First-principles data

Formula	Space group	Case	Functional	Mean outward shift of the defect site's first shell of neighbours [Å]	Largest shift of a host atom [Å]
SnHf2Ba3O9	P-3m1	neutral vacancy on the Ba sublattice (site 2 of 2), supercell size: 30 atoms	DFT-PBE	0.044	0.089